Simulation summary

| Crystal | Symmetry | Functional | Result |
|---|---|---|---|
| Sr3GeP4 | Pnma, #62 | r²SCAN+rVV10 shifted to the HSE06 gap | refractive index along the a axis at 589 nm 4.01; real part of the refractive index for E ∥ b at 589 nm 2.83; refractive index nc at 589 nm 3.84 |
| KNaCuP | P2_1/m, #11 | r²SCAN shifted to the HSE06 gap | RI at 589 nm (vibration direction 30° from a) 2.48; n at 589 nm along the indicatrix axis 45° from the crystallographic c axis 2.91; real part of the refractive index for E ∥ b at 589 nm 4.58 |